Computed values

crystal, symmetry, case, theory, remark, result
the reaction HfH(cyclo[CCHCHCHCH])(Cp)* → Hf(cyclo[CCHCHCHCH])(Cp)* + H* on Hf/N-terminated HfN(100), -, -, harmonic transition-state theory on rev-vdW-DF2, this method missed its lab check on barriers, "log10 k_fwd (s⁻¹) at 200 °C 1.0; log10 k_fwd (s⁻¹) at 300 °C 3.2; log10 k_fwd (s⁻¹) at 400 °C 4.7; log10 of the site-normalized backward rate constant in s⁻¹ at unit coverages, 300 °C 8.0"
amorphous indium zinc oxide with an atomic In:Zn ratio of 2:1, -, "O atom (bonded to 4 In at 2.12 to 2.26 Å), quenched structure 7, no defects", r²SCAN with semicore states, such values missed their lab check; a learned potential made the glass, ¹⁷O quadrupolar coupling constant C_Q -0.73 MHz
N_O with added F near the a-HfO₂/a-In₂O₃ interface, -, 0.6 Å into the a-In₂O₃ from interface 1, HSE06, one site in one model; one charge is only metastable; the glass itself may hold the carrier; its depth differs with its charge; this method missed its lab check, "ε(-1/-2) − E_VBM, a-In₂O₃ 2.42 eV"
ordered Ga₀.₇₅Al₀.₂₅P, No. 215, "In dopant on a Ga site (InGa), ordered phase of the alloy, optimal growth conditions for incorporation, chemical potentials of 0 eV (In) and -0.29 eV (Ga) relative to their elemental references", r²SCAN with HSE06 band edges, not checked against measurements, formation energy at the VBM for charge state 0 0.18 eV; formation energy with the Fermi level at midgap 0.18 eV
"F-doped amorphous Ga-Zn-O (one F_O, Ga:Zn = 1:1)", -, avg. over sites, DD-PBE0, a learned potential made the glass; not checked against measurements, "energy change on filling the oxygen vacancy from ½F₂ (charge 0 before and +1 after, Fermi level at the conduction band edge, negative if favourable) -3.45 eV; energy change on filling the oxygen vacancy from ½F₂ (charge +2 before and +1 after, Fermi level at the conduction band edge, negative if favourable) -5.73 eV"
interstitial O₂ molecule in a-InGaZnO of composition In:Ga:Zn = 2:1:2, -, "at the edge of a void, where it stays an S = 1 O₂ molecule at net charge 0, neither O attached to a metal, electron chemical potential at the CBM, O₂ gas reservoir", r²SCAN, "a learned potential made the glass; not checked against measurements, and a related check on crystals missed; without dispersion; one site in one model", charged-state formation energy (q = -1) 0.70 eV; charged-state formation energy (q = -2) -0.06 eV
RuAl, Pm-3m, "In migration by the vacancy mechanism, on Ru's site, paired with a vacancy of Ru", optB86b-vdW on r²SCAN geometries, not checked against measurements, binding energy of the solute–vacancy pair (positive values mean binding) 0.21 eV
α-cristobalite SiO2(101) with 4.9 single silanols per nm², -, "band of the Si-O stretch of OH bonded to Si (mixed with the motion of the slab's own bonds; the higher in wavenumber of 2 such; 2 modes per cell) at the reacting site after the step O-SiMe3* + AlMe3 → O-AlMe2* + SiMe4 (earlier: SiMe3(NMe2) binds at O-H and loses NMe2 as HNMe2), 1.6 nm² cell", GGA-PBEsol, not checked against measurements; the product may have lower forms, IIR per cell (E ⊥ surface) 13 km/mol
Sn in place of one N atom 4.3 Å below the TiN(100) surface, -, -, r²SCAN+rVV10 on rescaled rev-vdW-DF2 geometries, the same calculation in rev-vdW-DF2 missed its lab check on pure metals, "substitution energy (Sn taken from solid α-Sn, N returned to gaseous NH3 minus 3/2 H2) 11.42 eV"
"initially bare rutile SnO2(110), after adsorbing 4.7 HBr per nm²", -, 1.29 nm² cell, r²SCAN+rVV10, sensitive to the slab's thickness, number of broken back bonds per cell 0
cleavage of the Ge–Ge bond in GeH₂(GeH₃)-GeH₃ (Ge cluster model) by HF in aqueous solution, -, "no extra explicit waters, [etchant] = 1 mol/L, direct path with no adduct formed", ωB97M-V/C-PCM//B3LYP-D4, this method missed its lab check, "ΔG of the reactant complex vs. separated reactants (25 °C) 29.7 kJ mol⁻¹; TS ΔG relative to infinitely separated reactants, Ge-F bond formation, Ge-Ge bond cleavage and H transfer, 25 °C 213.7 kJ mol⁻¹; G(product complex) − G(separated reactants) at 25 °C 7.4 kJ mol⁻¹"
Zn_5 cluster on the clean GaN(101̄0) surface, -, unreacted with the surface, rev-vdW-DF2, the same calculation in r2SCAN+rVV10 missed its lab check, "total energy difference, heaped or upright configuration minus flat-lying configuration 0.63 eV"
zinc-blende AlAs, F-43m, "O on As's site next to a vacancy of Al, charge 0, C3v symmetry, local vibrational mode: the highest of 5, 2-fold degenerate", PBEsol at r²SCAN's lattice, the ground state's spin is unsure, "harmonic vibrational frequency (64-site supercell, single k-point) 471 cm⁻¹"
amorphous As2Se3, -, "reaction Se-Se + H2 → Se-H + H-Se of one molecule with one Se-Se bond, at one 2.36 Å bond picked as typical, with the attacked Se bonded to 1 Se and 1 As, and the leaving Se to 1 Se and 1 As at an angle of 97° to the bond", r²SCAN+rVV10, not checked against measurements; a learned potential made the glass, encounter complex energy relative to the infinitely separated molecule and glass 0.55 eV
baddeleyite (zirconia), -, "interstitial O adjacent to a Ta dopant on a Zr site (Oᵢ–Ta_Zr), charge 0, spin 1/2, about C1 symmetry, nucleus: O with 3 Zr at 2.04 to 2.18 Å, 2.56 Å from the atom with the most spin", r²SCAN on HSE06 geometries, this charge is never the stable one, eQV_zz/h at the ¹⁷O nucleus -0.75 MHz; net spin within the atom's Voronoi cell 0.033 electrons
HfZrO4, Pc, "Al on Zr's site next to La on Hf's site, polar orthorhombic phase, Hf and Zr in alternate (001) planes, charge -1, spin 1/2, about C1 symmetry, nucleus: Hf with 7 O at 2.05 to 2.27 Å, 2.11 Å from the atom with the most spin", DD-PBE0 on HSE06 geometries, this charge is never the stable one, net spin within the atom's Voronoi cell -0.016 electrons